clean β-Ga₂O₃(010), top Ga atom (originally bonded to 3 O) carrying 1 Me2amd (the surface has 1 H on its O atoms; Me2amd = N,N'-dimethylacetamidinate), cell area 1.37 nm² by r2SCAN+rVV10 (remark: the surface is metastable, as it has a lower form) -> Bader partial charge on the gallium atom 1.91 e, total ligand charge by Bader partitioning -0.48 e, displacement of the Ga atom away from the surface 0.36 angstrom, shortest bond distance from the Ga atom to the surface 1.79 angstrom, remaining surface coordination of the Ga atom, ligands excluded 3
H-saturated Si(100)-2×1 (two H per dimer, one on each Si), band of the Si-N stretch of N bonded to two C and Si (mixed with the motion of the slab's own bonds; one mode per cell) at the reacting site after the step Si-H* + Hf(NEtMe)4 → Si-NEtMe* + HfH(NEtMe)3, simulation cell of 1.2 nm² by rev-vdW-DF2 (remark: not checked against measurements; the product may have lower forms) -> IR intensity per cell with the field normal to the surface 6.5 km/mol
amorphous oxide with a metal composition of In:Ga:Zn = 1:4:1, O atom (bonded to 3 In; 3.97 Å from the defect) at an O vacancy holding two H (charge 0; as two H on metals; the missing O was bonded to 3 Ga; nearest metals Ga at 1.8 Å, Ga at 2.0 Å, Ga at 2.4 Å, Ga at 2.8 Å and Zn at 3.2 Å) by LAK on r2SCAN geometries (remark: such values missed their lab check; a learned potential made the glass) -> ¹⁷O C_Q 5.91 MHz
gas-phase dissociative ionization e⁻ + nPrCOOH → CH3CH2CHC(O)OH + H⁺ + 2 e⁻, parent molecule: butyric acid by CCSD(T)//ωB97X-D3(BJ) -> 0 K thermochemical threshold energy 17.61 eV
HNEtMe adsorbed on α-quartz SiO2(0001) with 9.7 geminal silanols per nm², intact molecule, surface coverage 0.70 nm^-2 by r2SCAN+rVV10 (remark: at best metastable, as a reacted form is lower in r2SCAN+rVV10) -> energy cost of deforming the surface to its adsorbed geometry 0.54 eV, E_def(adsorbate) 0.04 eV, interaction term of the adsorption energy, with adsorbate and surface in their deformed geometries -1.37 eV, nonlocal dispersion contribution to the adsorption energy -0.25 eV
amorphous InGaZnO₄ with 0.9 oxygen atoms per nm² of its clean surface exchanged for fluorine at 2 F per O, cell area 1.16 nm² by HSE06//r2SCAN+rVV10 (remark: one patch of a glass that a learned potential made) -> E_vac(modified) − E_vac(unmodified), each relative to the potential deep in the slab -0.43 eV
amorphous In-Ga-O with In:Ga = 3:1, O atom (bonded to 3 In and 1 Ga; 3.04 Å from the defect) at interstitial H (charge -1; as H on metal; nearest metals In at 1.8 Å, In at 2.0 Å, Ga at 2.4 Å, In at 2.9 Å and In at 3.5 Å) by HSE06 on r2SCAN geometries (remark: such values missed their lab check; a learned potential made the glass; usually not the lowest form at this charge; includes a lasting rearrangement of the glass) -> ¹⁷O C_Q 3.43 MHz
two-atom system of uncharged Al and Hf in free space, lowest state found, E(AB) − E(A) − E(B) by scalar-relativistic MP2 (remark: not checked against measurements) -> interaction energy ΔE_int at 0.25 Å 8873.4 eV, interaction energy ΔE_int at 0.3 Å 5617.1 eV, interaction energy ΔE_int at 0.35 Å 3733.7 eV, interaction energy ΔE_int at 0.4 Å 2589.3 eV, interaction energy ΔE_int at 0.45 Å 1848.6 eV, interaction energy ΔE_int at 0.6 Å 729.7 eV
amorphous-phase In₂O₃, In atom (bonded to 5 O; 3.79 Å from the defect) at interstitial H (charge -1; as a hydroxyl; nearest metals In at 2.6 Å, In at 2.7 Å, In at 3.0 Å, In at 3.1 Å and In at 3.2 Å) by r2SCAN (remark: not checked against measurements; a learned potential made the glass; it may ionize in a larger cell; metals trap two of the electrons, and in HSE06 such forms are almost never as stable as charge +1; includes a lasting rearrangement of the glass; without the cell's charged background, about 0.2 eV higher per unit of positive charge; with the core hole its sign may differ) -> In 1s binding energy shift without final-state effects, relative to the In average in the defect-free film 0.21 eV, initial-state chemical shift of the In 1s XPS binding energy from the same atom's defect-free value 0.28 eV
two-atom system of uncharged Sr and Cs in free space, lowest state found, E(AB) − E(A) − E(B) by scalar-relativistic ωB97M-V (remark: not checked against measurements) -> interaction energy ΔE_int at 3.75 Å 0.271 eV, interaction energy ΔE_int at 4 Å 0.076 eV, interaction energy ΔE_int at 4.4 Å -0.073 eV
bare Cu(111) slab, reaction Mo(NtBu)2(NMe2)2 → C12H29MoN4* + H* (by C-H scission; Mo(NtBu)2(NMe2)2 = bis(tert-butylimido)bis(dimethylamido)molybdenum), surface cell area 1.48 nm², p = 10 Pa by transition-state theory on r2SCAN+rVV10 (remark: this method missed its lab check on sticking probabilities; assumes that the H is carried off; with estimated vibrations) -> log₁₀ of the net reaction rate per surface site (s⁻¹) at 150 °C, side reactions ignored 1.2, log₁₀ of the net reaction rate per surface site (s⁻¹) at 250 °C, side reactions ignored 3.2, log₁₀ of the net reaction rate per surface site (s⁻¹) at 350 °C, side reactions ignored 2.1, log₁₀ of the net reaction rate per surface site (s⁻¹) at 450 °C, side reactions ignored 1.1
gas-phase dissociative ionization e⁻ + CF3CF2CHF2 → n-C3F7 + H⁺ + 2 e⁻, parent molecule: 1,1,1,2,2,3,3-heptafluoropropane by B2GP-PLYP-D3(BJ)//ωB97X-D3(BJ) (remark: this method's mean absolute error is over its lab check's limit) -> 0 K thermochemical threshold energy 17.83 eV
hexagonal cobalt metal (P6₃/mmc, #194), free-standing (0001) slab, 1.78 nm thick,, conduction along [11̄00] at 300 K, 9 atomic planes thick by r2SCAN on rescaled PBEsol geometries (remark: not checked against measurements) -> ballistic-limit G/W (chemical potential shift Δμ = -0.2 eV) 21.8 G₀/nm, ballistic-limit G/W (chemical potential shift Δμ = -0.1 eV) 23.0 G₀/nm, ballistic-limit G/W (chemical potential shift Δμ = +0.1 eV) 24.7 G₀/nm, ballistic-limit G/W (chemical potential shift Δμ = +0.2 eV) 24.6 G₀/nm
layered hexagonal (held flat) AlN with Gd on 25% of the cation sites, stress-free, one quasi-random Al36Gd12N48 cell by r2SCAN+rVV10 (remark: the same calculation in HSE06 missed its lab check; 4f levels left out) -> calculated VBM–CBM gap (counting any defect levels) 1.70 eV
beta-trisilicon tetranitride (P6₃/m, #176), erbium dopant on a silicon site, -1 charge state, 1 × 10²⁰ defects per cm³, excluding phonon scattering by free carriers by HSE06 (partly with r2SCAN force constants) + T-matrix and Boltzmann transport (remark: the same calculation in r2SCAN missed its lab check on dopants that give free carriers; the defect's scattering is probably a little low; this method makes the pure crystal's conductivity far too high) -> average phonon-defect relaxation rate 1/τ at 2 THz, force-constant change only 3.1 ns⁻¹, average phonon-defect relaxation rate 1/τ at 3 THz, force-constant change only 42 ns⁻¹, average phonon-defect relaxation rate 1/τ at 4 THz, force-constant change only 150 ns⁻¹, average phonon-defect relaxation rate 1/τ at 6 THz, force-constant change only 250 ns⁻¹, average phonon-defect relaxation rate 1/τ at 8 THz, force-constant change only 190 ns⁻¹, average phonon-defect relaxation rate 1/τ at 12 THz, force-constant change only 130 ns⁻¹
hydroxylated m-HfO₂(1̄11) (2.3 terminal and 2.3 bridging OH nm⁻²) after exchange of 3.1 OH nm⁻² for F, cell area 1.31 nm² by r2SCAN+rVV10 (remark: from a provisional projection) -> average ICOHP of the F-Hf bonds for added F coordinated to 1 Hf -6.64 eV, ICOBI-derived mean bond order of F–Hf bonds formed by added F having 1 Hf in the first coordination shell 0.77
gaseous ZrCl2(OMe)⁻, singlet, anion of: dichloro(methoxo)zirconium by B2GP-PLYP-D3(BJ)//ωB97X-D3(BJ) -> ΔE_elec(triplet − singlet) 0.32 eV
gaseous NbF3Cl2, name: dichlorotrifluoroniobium by ωB97X-D3(BJ) -> vibrational zero-point energy 0.263 eV, lowest harmonic frequency 75 cm⁻¹, largest harmonic wavenumber 735 cm⁻¹
second transition state in the aqueous cleavage of the Ge-O bond of Ge(OH)2F-OGe(OH)3 (a cluster model of GeO2) by H2O2 (keeping its O-O bond), 3 further explicit waters, etchant at 1 mol/L, associative path; at this point: H transfer by ωB97M-V/SMD//B3LYP-D4 -> WBI(Ge–O_leaving) 0.49, IAO charge on the central Ge atom 1.76 e, IAO atomic charge on the departing O atom -0.85 e
gaseous Ge(SH)4, name: tetrakis(sulfanyl)germane by ωB97X-D3(BJ) -> vibrational zero-point energy 1.065 eV
W(110) (clean surface), N atom (in C8H23N4Zr; bonded to 2 C and Zr, and to W of the surface; one of 2 alike) of reacted Zr(NMe2)4 (split into C8H23N4Zr (on W) and H (on W)), adsorbate coverage of 0.88 per nm² by RPBE ΔSCF on r2SCAN+rVV10 geometries (remark: its lab check passed, but had no case like this; other products may be lower) -> binding energy of the N 1s photoemission line (zero at the Fermi level, calibrated using one measured line) 398.67 eV
gaseous SnClBr⁺, doublet, cation of: bromochlorotin by ωB97X-D3(BJ) -> net Hirshfeld charge on the Sn atom 0.86 e, net Hirshfeld charge on the Cl atom 0.02 e, net Hirshfeld charge on the Br atom 0.12 e, Hirshfeld spin population on the Sn atom 0.49, Hirshfeld spin population on the Cl atom 0.21, Hirshfeld spin population on the Br atom 0.30
conversion of adsorbed C₂H₅ and adsorbed oxygen into adsorbed CH₃CH and adsorbed OH on Ru(101̄1) by r2SCAN+rVV10//rev-vdW-DF2 (remark: the same calculation in rev-vdW-DF2 missed its lab check) -> E_a relative to separately adsorbed reactants 1.30 eV
gallium mononitride, silicon dopant on a nitrogen site, total spin moment of 1 μB in the +2 charge state and 2 μB in the +1 charge state, with a metastable structure in the +1 charge state by HISS (remark: it has rearranged away from the named sites; one charge is never the lowest (negative U); the same atoms are lower as another defect) -> mass-weighted structural difference ΔQ = (Σ m_i ΔR_i²)^½ between charge states +2 and +1 3.67 amu^½ Å, maximum ionic displacement between the +2 and +1 charge states 0.36 angstrom